First-principles data

We ran Stillinger-Weber (force field) on the cadmium mercury zinc selenide Cd2HgZnSe4 [Pm, #6] and found that its V/N is 26.5 Å^3/atom.
When the platinum nickel palladium silicide Pt5NiPdSi2 [I-4m2, #119] (ε_biax = -0.5% in the (001) plane) is calculated with PET-MAD-S 1.6 (machine-learned potential), the V/N is 15.8 Å^3/atom.